According to detailed balance with unit sticking on RPBE//rev-vdW-DF2, SiH3OCH(CH3)2 adsorbed on Si/Ti-terminated Ti5Si3(0001) (remark: the same calculation in rev-vdW-DF2 missed its lab check on binding energies; the program warned about an electronic state) has a log10 of the desorption rate constant in s⁻¹ at 200 °C of 0.9, a log10 of the desorption rate constant in s⁻¹ at 300 °C of 4.0 and a log10 of the desorption rate constant in s⁻¹ at 400 °C of 6.2.
At the r2SCAN-D4//ωB97X-D3(BJ) level, the gas-phase ion-pair formation e⁻ + SbCl2(NHtBu) → SbCl(NHtBu)⁺ + Cl⁻ + e⁻ (remark: not checked against measurements) shows a thermodynamic energy threshold E_thr at 0 K of 6.66 eV.
At the ωB97X-D3(BJ) level, the transition state of the gas-phase protolysis MoCp2Cl2 + N2H4 → Mo(NH2NH)Cp2Cl + HCl (step 2 of the 2-step singlet mechanism) shows an imag. freq. (abs. value) of 234 1/cm and a total Hirshfeld charge of the reactant 1 fragment of 0.12 e.
According to r2SCAN on HSE06 geometries, the In_Sn–H_i pair in rutile tin(IV) oxide (charge +1, spin 1/2, about C1 symmetry, nucleus: H with 1 O at 0.98 Å, part of the defect, 3.47 Å from the atom with the most spin) has an isotropic ¹H HFCC a_iso of 0.13 MHz, an axial component b of the ¹H hyperfine tensor (with A∥ = a + 2b) of 1.25 MHz and a spin density integrated over the atom's Voronoi cell of 0.000 electrons.
At the HSE06 level, a V_O carrying 2 extra H atoms near the interface of HfO2/SiO2 on a Si0.75Ge0.25(001) substrate strained to Si (0.9 Å inside the amorphous SiO2 layer, measured from interface 1 with the upper (001) face of Si0.75Ge0.25) (remark: one site in one model; not checked against measurements) shows a passivation energy ΔE_pass w.r.t. molecular H2 at EF − E_VBM = Eg/2 in Si0.75Ge0.25 (< 0 if exothermic) of -1.29 eV.
According to r2SCAN, an O atom (bonded to 2 Ga and 1 Zn; 2.79 Å from the defect) at an O vacancy with one H 2.1 Å away (charge -1; as H on metal; the missing O was bonded to 3 Ga; the metals nearest to the vacant site are Ga at 1.5 Å, Ga at 1.7 Å, Ga at 2.5 Å, Ga at 3.5 Å and Zn at 3.5 Å) in a-GaZnO (Ga:Zn = 5:1) (remark: such values missed their lab check; a learned potential made the glass; metals trap two of the electrons) has a ¹⁷O quadrupole coupling C_Q (eQV_zz/h) of -5.20 MHz and an electric-field-gradient (EFG) asymmetry η of 0.75.
According to harmonic transition-state theory on RPBE//rev-vdW-DF2, the reaction Zr(C2H5)I3* + H* → ZrI3* + C2H6* on Al-terminated D023-ZrAl3(110) has a log10 of the forward rate constant in s⁻¹ at 200 °C, per site at unit coverages of 7.2, a log10 of the forward rate constant in s⁻¹ at 300 °C, per site at unit coverages of 8.3, a log10 of the forward rate constant in s⁻¹ at 400 °C, per site at unit coverages of 9.1 and a log10 of the reverse rate constant in s⁻¹ at 300 °C, per site at unit coverages of 2.2.
According to RPBE//rev-vdW-DF2, *CH3CH2I → *CH2CH2I + *H on CO*-precovered Ir(111), 7.8 CO* nm⁻² (simulation cell of 1.03 nm² in the surface plane) (remark: the barrier may be too high, as the path starts above the reactants' lowest state; the layer rearranges into a higher form than its reference, and a lower one may exist) has a transition-state energy referenced to the vapor-phase reactant of 3.01 eV and a TS energy shift, covered minus clean surface, gas-referenced of 2.88 eV.